Within r2SCAN meta-GGA, Sr2Pt4Sn3Sb in P-4m2, #115 is found to have a mean Bader basin volume (Sr) of 19.2 Å³, a mean Bader basin volume (Pt) of 27.0 Å³, a mean Bader basin volume (Sn) of 21.1 Å³ and a mean Bader basin volume (Sb) of 23.5 Å³.
Within r2SCAN meta-GGA, Hf5NbN6 in C2/m, #12 is found to have a mean Bader basin volume (Hf) of 10.8 Å³, a mean Bader basin volume (Nb) of 13.2 Å³ and a mean Bader basin volume (N) of 11.8 Å³.
Ba3In(BO3)3 in R-3 was studied in r2SCAN meta-GGA, where its mean Bader basin volume (Ba) equals 23.3 Å³, its mean Bader basin volume (In) equals 11.6 Å³, its mean Bader basin volume (B) equals 1.6 Å³ and its mean Bader basin volume (O) equals 15.1 Å³.
CuNi5Br12 in C2/m was studied in r2SCAN+U+rVV10, where its mean Bader basin volume (Cu) equals 11.3 Å³, its mean Bader basin volume (Ni) equals 11.0 Å³ and its mean Bader basin volume (Br) equals 30.0 Å³.
Ta2WRh in P4/mmm, #123 was studied in r2SCAN meta-GGA, where its mean Bader basin volume (Ta) equals 14.1 Å³, its mean Bader basin volume (W) equals 18.6 Å³ and its mean Bader basin volume (Rh) equals 18.5 Å³.
NiRh2Cu in I-4m2, #119 was studied in r2SCAN meta-GGA, where its mean Bader basin volume (Ni) equals 10.6 Å³, its mean Bader basin volume (Rh) equals 14.4 Å³ and its mean Bader basin volume (Cu) equals 10.3 Å³.
Within r2SCAN+rVV10, CsTe3Se in P-1, #2 is found to have a mean Bader basin volume (Cs) of 38.9 Å³, a mean Bader basin volume (Te) of 40.6 Å³ and a mean Bader basin volume (Se) of 34.6 Å³.
Within r2SCAN meta-GGA, MgPtGa2 in Cmcm is found to have a mean Bader basin volume (Mg) of 6.3 Å³, a mean Bader basin volume (Pt) of 27.4 Å³ and a mean Bader basin volume (Ga) of 17.2 Å³.